DFT results

According to r²SCAN+D3(BJ), the Se_{i}⁰ defect in Ga8TeSe5S2 (P3m1, trigonal) (48-atom cell, from the pure elements) has a formation energy of 0.79 eV.
According to r²SCAN, the Al_{Ga}⁰ defect (site 3 of 3) in AlGaPSb (P3m1, trigonal) (48-atom cell, from the pure elements) has a formation energy of -0.13 eV.
According to PET-OMat-S+D3(BJ) (machine-learned potential), the V_{Sn}⁰ defect (site 1 of 3) in Sn3HfS4Se4 (P3m1, trigonal) (36-atom cell, from the pure elements) has a formation energy of 2.22 eV.
According to HSE06, the V_{K}⁰ defect (site 2 of 2) in PbCdK2O4 (P2/m, monoclinic) (32-atom cell, from the pure elements) (remark: doubtful: it includes the strain energy of another functional's geometry) has a formation energy of 3.66 eV.
At the HSE06 level, the V_{Pt}⁰ defect (6-fold site) in Au2Pt7Sr3 (C2/m, monoclinic) (36-atom cell, from the pure elements) (remark: doubtful: it includes the strain energy of another functional's geometry) shows a formation energy of 1.92 eV.
At the optB86b-vdW level, the V_{Te}⁰ defect (next to 2 Mg, 3 Pb and 1 Sn) in Sn2Pb3MgTe6 (P-1, triclinic) (36-atom cell, from the pure elements) (remark: doubtful: it includes the strain energy of another functional's geometry) shows a formation energy of 2.24 eV.
At the r²SCAN+D3(BJ)-ATM level, the S_{i}⁰ defect in Zn4Mg3S2Se5 (R3m, rhombohedral) (42-atom cell, from the pure elements) shows a formation energy of 1.18 eV.
According to SOGGA11, the H_{i}⁰ defect in RhYGe (Pnma, orthorhombic) (24-atom cell, from the pure elements) (remark: doubtful: it includes the strain energy of another functional's geometry) has a formation energy of 0.06 eV.
According to r²SCAN+D3(BJ)-ATM, the V_{Al}⁰ defect in Al2TiLa3O9 (Cmmm, orthorhombic) (30-atom cell, from the pure elements) (remark: doubtful: it includes the strain energy of another functional's geometry) has a formation energy of 6.32 eV.
According to PBEsol, the S_{i}⁰ defect in Zn6S5Se (P1, triclinic) (36-atom cell, from the pure elements) has a formation energy of 2.10 eV.
According to MACE-MPA-0 (machine-learned potential), a neutral H vacancy (site 2 of 2) in Cs2PdH4 (P42/mnm) (28-atom cell, from the pure elements) has a formation energy of 1.02 eV.
According to HSE06, a neutral O vacancy (site 3 of 4) in Mg2V2O7 (C2/c) (44-atom cell, from the pure elements) (remark: doubtful: it includes the strain energy of another functional's geometry) has a formation energy of 5.13 eV.
At the r²SCAN level, the Zn_{i}⁰ defect in Zn5PtLa6 (C2/m, monoclinic) (36-atom cell, from the pure elements) shows a formation energy of 0.49 eV.
At the r²SCAN+D3(BJ) level, the S_{Te}⁰ defect (site 2 of 3) in ordered Bi2S1.5Te1.5 (Cm, monoclinic) (30-atom cell, from the pure elements) shows a formation energy of -0.23 eV.
According to r²SCAN+rVV10, the V_{Br}⁰ defect (site 2 of 2) in PbGa2Br6 (R3, rhombohedral) (36-atom cell, from the pure elements) has a formation energy of 2.98 eV.
According to r²SCAN+D3(BJ)-ATM+SOC, the V_{Zr}⁰ defect (site 1 of 3) in Zr6HfN7 (C2/m, monoclinic) (28-atom cell, from the pure elements) (remark: doubtful: it includes the strain energy of another functional's geometry) has a formation energy of 2.89 eV.